| Compound | Space group | Method | Result |
|---|---|---|---|
| SrMgBe2F8 | C2/m | r2SCAN | average Sr Bader charge 1.77 e; average Mg Bader charge 1.80 e; average Be Bader charge 1.78 e; average F Bader charge -0.89 e |
| VF3·3H2O | R3m | r2SCAN+U+rVV10 | average V Bader charge 2.11 e; average O Bader charge -1.28 e; average H Bader charge 0.67 e; average F Bader charge -0.76 e |
| Ti4N3 | Cmmm | r2SCAN | unscreened intraband plasma energy 4.05 eV; minimum principal-axis bare plasma energy ħω_p,min 3.54 eV; energy of the lowest plasmon mode 12.36 eV; plasmonic figure of merit −ε′/ε″ at 633 nm 0.24; solar absorptivity of the opaque material 40 %; T_vis of a 10 nm film 22 % |
| BiInTa2O8 | P-1 | r2SCAN | ΔE_hull 29 meV atom⁻¹; cohesive energy (E_coh) 6.11 eV atom⁻¹; calculated density 8.83 g/cm^3; formation energy per atom including spin-orbit coupling -2.453 eV atom⁻¹ |
| ZnTiTeO6 | P-31c | r2SCAN | 5p orbital population per Te atom (occupied states) 1.2; VBM-referenced center of mass of the occupied Te 5p partial DOS -5.28 eV; 2p orbital population per O atom (occupied states) 5.0; VBM-referenced center of mass of the occupied O 2p partial DOS -2.38 eV |
| SrCuAlSe3 | P21/m | r2SCAN | electric field gradient V_zz at Sr -2.29 ×10²¹ V/m²; EFG asymmetry (Sr) 0.90; Sr quadrupolar coupling magnitude 16.9 MHz; highest NQR transition frequency for Sr 2.62 MHz; electric field gradient V_zz at Cu -1.32 ×10²¹ V/m²; EFG asymmetry (Cu) 0.44 |
| CoAl5 | Pmma | r2SCAN | Bader volume averaged over Co sites 31.5 Å^3; Bader volume averaged over Al sites 12.1 Å^3 |
| Ra2AmS6 | P42/nmc | r2SCAN+rVV10 | calculated energy gap 0.22 eV |
| NiP2Se6 | C2 | r2SCAN+rVV10 | compression modulus 26 GPa |
| RbTl4F12 | Im-3m | r2SCAN | reflectivity at 450 nm 2 %; reflectivity at 550 nm 0.0 %; reflectivity at 633 nm 2 %; reflectivity at 650 nm 3 % |
| CsRbGa2Br8 | R-3 | r2SCAN+rVV10 | 4p orbital population per Ga atom (occupied states) 1.6; 4p orbital population per Br atom (occupied states) 5.4; VBM-referenced center of mass of the occupied Br 4p partial DOS -1.06 eV |
| KMnP4O12 | C2/m | r2SCAN+U | Mn quadrupolar coupling magnitude 38.6 MHz; highest NQR transition frequency for Mn 11.6 MHz |